Calculated properties

| Formula | Space group | Method | Result |
|---|---|---|---|
| Au₂HfGa | I4/mmm, no. 139 | r2SCAN | total DOS at the Fermi energy calculated with SOC 0.43 per eV per atom |
| Sr2PtBi2 | C2/m | r2SCAN+rVV10 | total DOS at the Fermi energy calculated with SOC 0.39 per eV per atom |
| Cu2AuZn2 | C2/m | r2SCAN | total DOS at the Fermi energy calculated with SOC 0.23 per eV per atom |
| Fe5Ir7 | Cmmm | r2SCAN | total DOS at the Fermi energy calculated with SOC 0.74 per eV per atom; spin-orbit-corrected cohesive energy E_coh 5.71 eV atom⁻¹ |
| Au₅Zn | Cmmm, no. 65 | r2SCAN | total DOS at the Fermi energy calculated with SOC 0.31 per eV per atom |
| Ba₂AmRuO₆ | Fm3̄m, no. 225 | r2SCAN | total DOS at the Fermi energy calculated with SOC 0.50 per eV per atom |
| Hg₂(HF₂)F₄ | C2/m, no. 12 | r2SCAN | total DOS at the Fermi energy calculated with SOC 0.28 per eV per atom |
| LaPdHg | P-62m | r2SCAN | total DOS at the Fermi energy calculated with SOC 0.68 per eV per atom |
| TaFe₃ | R3m, no. 160 | r2SCAN | total DOS at the Fermi energy calculated with SOC 0.74 per eV per atom; spin-orbit-corrected cohesive energy E_coh 5.40 eV atom⁻¹ |
| TiV₂Ir₅ | Pbam, no. 55 | r2SCAN | total DOS at the Fermi energy calculated with SOC 0.71 per eV per atom; spin-orbit-corrected cohesive energy E_coh 6.34 eV atom⁻¹ |
| La₂Pt₄Al₃Ge | P4̄m2, no. 115 | r2SCAN | total DOS at the Fermi energy calculated with SOC 0.55 per eV per atom |
| LaPt4Sn2 | I4/mcm | r2SCAN | total DOS at the Fermi energy calculated with SOC 0.35 per eV per atom |
| La₃Ni₂PtSn₃ | P6̄2m, no. 189 | r2SCAN | total DOS at the Fermi energy calculated with SOC 0.26 per eV per atom |
| Ta5Nb | Cmmm | r2SCAN | total DOS at the Fermi energy calculated with SOC 1.30 per eV per atom; spin-orbit-corrected cohesive energy E_coh 7.32 eV atom⁻¹ |
| Sc₄GaSnN | Cmcm, no. 63 | r2SCAN | total DOS at the Fermi energy calculated with SOC 0.10 per eV per atom |
| RhCu₅Au₄ | P4/mmm, no. 123 | r2SCAN | total DOS at the Fermi energy calculated with SOC 0.47 per eV per atom |
| SrIn₂Sn | P4/mmm, no. 123 | r2SCAN | total DOS at the Fermi energy calculated with SOC 0.52 per eV per atom |
| Pr₃Rh₄Pb₁₃ | Pm3̄n, no. 223 | r2SCAN | total DOS at the Fermi energy calculated with SOC 0.37 per eV per atom |
| Tl₂CuPaSe₄ | P2/m, no. 10 | r2SCAN+rVV10 | total DOS at the Fermi energy calculated with SOC 0.07 per eV per atom |
| SrAu2GaAl | P4/nmm | r2SCAN | total DOS at the Fermi energy calculated with SOC 0.42 per eV per atom |
| Sc4Ir5In | P4/mmm | r2SCAN | total DOS at the Fermi energy calculated with SOC 0.15 per eV per atom |
| Ca₃Pd₈Pt | R3̄m, no. 166 | r2SCAN | total DOS at the Fermi energy calculated with SOC 0.67 per eV per atom |
| MgHf₂Ti | P4/mmm, no. 123 | r2SCAN | total DOS at the Fermi energy calculated with SOC 0.91 per eV per atom; spin-orbit-corrected cohesive energy E_coh 4.55 eV atom⁻¹ |
| MgMnPt₂ | Cmmm, no. 65 | r2SCAN | total DOS at the Fermi energy calculated with SOC 0.25 per eV per atom; spin-orbit-corrected cohesive energy E_coh 4.59 eV atom⁻¹ |
| YZr3Ir2 | Pmc21 | r2SCAN | total DOS at the Fermi energy calculated with SOC 0.79 per eV per atom; spin-orbit-corrected cohesive energy E_coh 6.39 eV atom⁻¹ |
| Ba3Pt2Ga9 | Immm | r2SCAN | total DOS at the Fermi energy calculated with SOC 0.39 per eV per atom |
| MoNiAu₂ | P4mm, no. 99 | r2SCAN | total DOS at the Fermi energy calculated with SOC 0.71 per eV per atom |
| LiAm₅Se₈ | I4̄, no. 82 | r2SCAN | total DOS at the Fermi energy calculated with SOC 1.04 per eV per atom |
| Hf4AlAs | I422 | r2SCAN | total DOS at the Fermi energy calculated with SOC 0.33 per eV per atom |
| ScCu₅Sn₂ | P4/mmm, no. 123 | r2SCAN | total DOS at the Fermi energy calculated with SOC 0.32 per eV per atom |
| Sc₂Co₅SnSi₂ | P4/mbm, no. 127 | r2SCAN | total DOS at the Fermi energy calculated with SOC 0.33 per eV per atom |
| SrPtCuIn₅ | Imm2, no. 44 | r2SCAN | total DOS at the Fermi energy calculated with SOC 0.30 per eV per atom |